Crystal  System  Method  Remark  Result
Si-N bond breaking by H2O in the water-solvated SiF3-NHBH2 cluster model of SiBN  3 further explicit waters, in pure water, associative path  LC-ωPBE-D3(BJ)/SMD//B3LYP-D4  this method missed its lab check; the change with temperature is unreliable; ωB97M-V's Si-N barriers are far below those from measured etch rates  log10 of the per-bond transition state theory rate in s⁻¹ at 80 °C in pure H2O 4.8; log10 of the per-bond transition state theory rate in s⁻¹ at 160 °C in pure H2O 4.8
(110) face of bare copper  ordered monolayer of the carboxylic acid C13H26O2 (R-COOH → RCOO* + ½ H2, R = dodecyl), 3.72 molecules per nm², 1 per cell  r2SCAN+rVV10 on rev-vdW-DF2 geometries  this kind of calculation missed its lab check; such changes were mostly too negative; a thicker slab binds a little more weakly  work-function modification Δϕ due to the coating -0.28 eV